Calculated properties

[r2SCAN+rVV10] layered hexagonal GaN alloyed with Mg and Si (16.7% and 16.7% of the cation sublattice, respectively), flat layers imposed, Ga32Mg8Si8N48 SQS supercell, one configuration, coherent with wurtzite (0001) at 0% biaxial strain: effective coordination number of nitrogen = 3.2, average bond length of N = 1.835 Å
[r2SCAN+rVV10] monoclinic ZrO2 of space group P21/c doped with V at a 3.12% cation-site fraction and N at a 1.56% anion-site fraction, zero pressure, one Zr31VO63N SQS: effective coordination number of nitrogen = 1.0, average bond length of N = 1.620 Å
[r2SCAN+rVV10] layered hexagonal AlN alloyed with Sr and Ti (4.17% and 4.17% of the cation sublattice, respectively), flat layers imposed, zero pressure, one Al44Sr2Ti2N48 SQS: effective coordination number of nitrogen = 4.4, average bond length of N = 1.955 Å